r2SCAN on PBEsol geometries predicts that random substitution of iridium by silicon in iridium [Fm-3m, No. 225] (5.8 per 100 lattice sites) has a density of states at the Fermi level of 0.82 states/(eV atom).
rev-vdW-DF2 predicts that the elementary step CH2CH2OH* + O* → CHCH2OH* + OH* on Ru(0001) has a C-H distance in the transition state (breaking bond) of 1.56 Å, a H-O distance in the transition state (forming bond) of 1.27 Å, a magnitude of the transition state's imaginary frequency (rigid slab) of 1523 cm-1, a net Bader charge on the adsorbate in the transition state of -0.98 e and a zero-point correction to the forward barrier of -0.15 eV.
DFT (PBEsol) gives diffusion of the Si self-interstitial along the Σ5 (310)[001] symmetric tilt grain boundary in fluorite NiSi2 (remark: not checked against measurements; the defect's lowest form includes an antisite, and might come apart) a segregation energy from the same defect in bulk NiSi2 (negative if bound) of -3.06 eV.
DFT-LDA predicts that wz-Al0.75Sc0.25N with a cation-site Ga concentration of 8.33% ((0001) film at +2% biaxial strain, one quasi-random Al32Sc12Ga4N48 cell, single domain) (remark: the same calculation in r2SCAN+rVV10 missed its lab check) has a piezoelectric constant d33,f of a clamped film (along its normal) of 16.22 pm/V.
r2SCAN-D4//ωB97X-D3(BJ) predicts that the gas-phase dissociative ionization e⁻ + AsO2 → AsO⁺ + O + 2 e⁻ (remark: not checked against measurements) has a thermochemical threshold energy at 0 K of 12.43 eV.
HSE06 on r2SCAN geometries gives a Zn atom (bonded to 5 O at 2.01 to 2.10 Å) in amorphous multicomponent oxide with In, Ga and Zn cations in a mole ratio of 3:1:1 (defect-free, quenched sample 4) (remark: such values missed their lab check; a learned potential made the glass) a quadrupole coupling C_Q of ⁶⁷Zn of 8.8 MHz.
RPBE on rescaled r2SCAN geometries predicts that an isolated 1.21 nm thick (100) slab of niobium arsenide [I41md, No. 109] (7 atomic layers) (remark: functionals differ widely on its moments) has a largest atomic magnetic moment of 0.31 μB, a lowest atomic magnetic moment (negative if opposed to the largest) of -0.05 μB and a net sum of the atomic magnetic moments (per 28-atom cell) of 0.67 μB.
rev-vdW-DF2//r2SCAN+rVV10 gives the reaction SiH2Cl2(g) → SiH2Cl* + Cl* (dissociative adsorption; SiH2Cl goes to the C atom and Cl to the Si atom) at two bonded surface atoms (bare Si and bare C) on otherwise H-passivated 4H-SiC(11-20) (1.07 nm² cell) (remark: not checked against measurements) an adsorption energy before reaction (negative if bound) of -0.46 eV and a reaction energy (from the separated reactants to the product) of -2.26 eV.
HSE06 on r2SCAN+rVV10 geometries predicts that cerium-doped Hf0.5Zr0.5O2 in the polar Pca2_1 phase, Ce on 9.38% of cation sites (stress-free, one quasi-random Zr15Hf14Ce3O64 cell, uniform polarization reversal through the tetragonal structure) (remark: not checked against measurements) has a switching barrier of 41.8 meV per formula unit.
PBEsol + Boltzmann transport with a constant relaxation time gives Bi2Ta3S6 [P63/mcm] (r2SCAN structure) (remark: the same calculation in r2SCAN missed its lab check on Hall coefficients for a constant mean free path) an ordinary weak-field Hall coefficient at 295 K (negative if electron-like) (field along a) of 11.5 ×10⁻¹⁰ m³/C, an ordinary weak-field Hall coefficient at 295 K (negative if electron-like) (field along c) of 49.1 ×10⁻¹⁰ m³/C and an ordinary weak-field Hall coefficient at 295 K (negative if electron-like) (averaged over directions) of 24.1 ×10⁻¹⁰ m³/C.
ωB97M-V/SMD//B3LYP-D4 with no outer waters and a literature proton hydration energy predicts that the aqueous half-reaction [Cu(C2H4NO2)2(H2O)] + e⁻ ⇌ [Cu(C2H4NO2)2]⁻ + H2O (ligand, in any protonation state: glycinate) (remark: this method missed its lab check; the method's mean absolute error on like measurements is 0.49 V) has a standard reduction potential vs SHE of -0.22 V.
B2GP-PLYP-D3(BJ)//ωB97X-D3(BJ) predicts that the gas-phase dipolar dissociation e⁻ + NI → N⁺ + I⁻ + e⁻ (remark: not checked against measurements) has a thermochemical threshold energy at 0 K of 13.10 eV.
r2SCAN meta-GGA gives an O atom (bonded to 2 In and 2 Zn at 2.02 to 2.20 Å) (the lower in coupling of 2 such) in amorphous In-Zn mixed oxide with a molar In-to-Zn ratio of 1:1 (defect-free, quenched sample 1) (remark: such values missed their lab check; a learned potential made the glass) a quadrupole coupling C_Q of ¹⁷O of -3.28 MHz and a field-gradient asymmetry η of 0.48.
transition-state theory on rev-vdW-DF2//r2SCAN+rVV10 gives MoCl5 adsorbed on a full inhibitor layer of (dimethylamino)trimethylsilane (bound by SiMe3(NMe2) → SiC3H9* + C2H6N*; 0.7 per nm²) on dehydrated a-SiO2 (1.4 free OH nm⁻², strained and exposed Si) (1.45 nm² cell) (remark: not checked against measurements; one patch of a glass that a learned potential made; the slab has a lower form; with estimated vibrations) a Arrhenius activation energy of molecular desorption (400 °C) of 0.68 eV, a log10 of the rate constant of molecular desorption in s⁻¹ (250 °C) of 9.9, a log10 of the rate constant of molecular desorption in s⁻¹ (400 °C) of 11.4 and a log10 of the rate constant of molecular desorption in s⁻¹ (550 °C) of 12.3.
r2SCAN meta-GGA predicts that an O atom (neighbours Ga at 1.84 Å (which has 4 O), In at 2.06 Å (4 O), In at 2.22 Å (6 O); 2.46 Å from the defect) at an O vacancy (charge +2; the missing O was bonded to 2 In and 1 Ga; nearest metals Ga at 2.1 Å, In at 2.5 Å, In at 2.5 Å, Ga at 2.6 Å and Ga at 3.3 Å) in amorphous form of InGaZnO4 (remark: such values missed their lab check; a learned potential made the glass) has a quadrupole coupling C_Q of ¹⁷O of 5.47 MHz and a field-gradient asymmetry η of 0.15.
ωB97M-V//ωB97X-D3(BJ) predicts that cleavage of the BCl2–NSi2H6 bond in gas-phase BCl2(NSi2H6) (remark: not checked against measurements) has a bond dissociation energy at 0 K of 5.91 eV.